DFT results

## Al2CuPt4Mg (No. 166)
r²SCAN results
Pt 5d contribution to N(EF) in states per eV per Pt atom: 0.41
Cu 3d contribution to N(EF) in states per eV per Cu atom: 0.11
Al 3p contribution to N(EF) in states per eV per Al atom: 0.37

## AlCo6Ti5 (No. 71)
r²SCAN results
mean Bader basin volume V_Bader of Ti: 9.6 Å^3
mean Bader basin volume V_Bader of Co: 16.7 Å^3
mean Bader basin volume V_Bader of Al: 8.0 Å^3